Simulation summary

r2SCAN run on InGaZnO4 in a low-density amorphous state at 4.75 g/cm³, O atom (bonded to 1 In and 2 Ga; 2.97 Å from the defect) at an O vacancy (charge +2; the missing O was bonded to 2 In and 1 Ga; nearest metals In at 1.9 Å, In at 2.5 Å, Ga at 2.7 Å, Ga at 3.4 Å and In at 3.8 Å) (remark: such values missed their lab check; a learned potential made the glass) finished: electric quadrupole coupling constant C_Q of the O-17 nucleus = 4.79 MHz, quadrupole asymmetry parameter η = 0.75